Computed values

At the DFT (PBEsol) level, the band of the Si-O stretch of OH bonded to Si (mixed with the motion of the slab's own bonds; one mode per cell) at the reacting site after the step O-H* + Ru(EtCp)(dmpd) → O-Ru(EtCp)* + Hdmpd (dmpd = 2,4-dimethylpentadienyl) on α-cristobalite SiO2(101) with 4.9 single silanols per nm² (1.6 nm² cell) (remark: the product may have lower forms) shows a mean internuclear distance r of the bonds taking part in the stretch of 1.639 Å. At the DFT (PBEsol) level, the band of the antisymmetric C-H stretch of CH2 bonded to C and Si (mixed with the antisymmetric C-H stretch of CH2 bonded to two C; one mode per cell) at the reacting site after the step Si-H* + Si(nPr)(OMe)3 → Si-Si(nPr)(OMe)2* + MeOH on Si(100)-(2×1), with one H on each dimer atom (1.2 nm² cell) (remark: the product may have lower forms) shows a mean internuclear distance r of the bonds taking part in the stretch of 1.108 Å.